Calculated properties

## Li4Sc3AlSe8 (space group R-3m)
DFT-r2SCAN results
non-SOC r2SCAN band gap: 1.23 eV

## cesium protactinium chloride CsPaCl₆ (space group F4̄3m, cubic)
r2SCAN+rVV10 results
DOS-weighted average of E − E_VBM over occupied Cl 3p states: -1.12 eV

## rubidium copper bromide Rb₂CuBr₄ (space group P4/mmm, tetragonal)
r2SCAN+U+rVV10 results
avg. Bader vol. (Rb): 27.7 Å^3
avg. Bader vol. (Cu): 17.6 Å^3
avg. Bader vol. (Br): 39.6 Å^3

## HNa₃Po (space group Pm3̄m, cubic)
DFT-r2SCAN results
mean Bader effective charge QB of Na: 0.83 e
mean Bader effective charge QB of H: -0.84 e
mean Bader effective charge QB of Po: -1.63 e